When the (01-12) surface of Ni2Ga2Si [P-3m1, no. 164] (slab: large) is calculated with r2SCAN, the ΔE_COOH* (r2SCAN) is -1.00 eV, the ΔE_HCOO* (r2SCAN) is -1.71 eV and the COOH adsorption energy minus HCOO adsorption energy with the r2SCAN meta-GGA functional is 0.71 eV.

When the (0001) surface of Mn2Fe5AuN7 [R3m, no. 160] (slab: large) is calculated with r2SCAN, the ΔE_COOH* (r2SCAN) is -0.16 eV, the ΔE_HCOO* (r2SCAN) is -0.69 eV and the COOH adsorption energy minus HCOO adsorption energy with the r2SCAN meta-GGA functional is 0.54 eV.